{"compound": "H-decorated O vacancy near the interface of amorphous HfO2 on amorphous SiO2", "system": "at a depth of 5.5 Å in amorphous SiO2 from interface 1", "method": "HISS", "remark": "one site in one model; the passivant doesn't stay bonded at the defect; its depth differs with its charge; the same calculation in HSE06 missed its lab check", "Et − Ev (+1/-1), a-HfO2 [eV]": 4.32}
{"compound": "O interstitial near the amorphous HfO2/amorphous Al2O3 interface", "system": "a-Al2O3, distance to interface 2 = 0.3 Å, q = 0: bonds to 2 Al + 1 Hf, q = -2: bonds to 2 Al + 1 Hf", "method": "HISS", "remark": "one site in one model; a metastable level in HSE06; includes a wider rearrangement of the stack; the defect moves or rebonds away from this site; not converged with the cell's size; the same calculation in HSE06 missed its lab check", "Et − Ev (-1/-2), a-HfO2 [eV]": 1.73}